Computed values

Crystal & Symmetry & System & Functional & Longest distance from Si to its first shell of neighbours [Å] & Mean transverse strain [%] \\
\hline
Ni4SiGe3 & Cm, no. 8 & -2.4% strain applied along the [100] axis & PBEsol & 2.391 & 0.670 \\
iridium platinum nickel silicide (IrPt3Ni4Si8) & Pm, no. 6 & +1.6% strain applied along the [100] axis & PBEsol & 2.860 & -0.460 \\